Calculated properties

* W, interstitial C (C(i)) diffusion, path: the lowest for long-range travel: r²SCAN (remark: the same calculation in PBEsol missed its lab check) ΔP_min, lowest principal value of the transition-state elastic dipole tensor less the orientational average of the ground-state one (P > 0 for expansion) -8.0 eV, middle principal value of the elastic dipole difference between the transition state and the orientational average of the ground state, positive for expansion 7.8 eV, maximum eigenvalue of the elastic dipole difference P_saddle − ⟨P_gs⟩, with ⟨ ⟩ the average over orientations (positive = expansive) 7.8 eV
* bixbyite In2O3, interstitial B (B(i)) diffusion, path: the lowest for long-range travel, charge +3: HSE (remark: a rival form or path lies close; not checked against measurements) ΔP_min, lowest principal value of the transition-state elastic dipole tensor less the orientational average of the ground-state one (P > 0 for expansion) -10.1 eV, middle principal value of the elastic dipole difference between the transition state and the orientational average of the ground state, positive for expansion 0.9 eV, maximum eigenvalue of the elastic dipole difference P_saddle − ⟨P_gs⟩, with ⟨ ⟩ the average over orientations (positive = expansive) 5.6 eV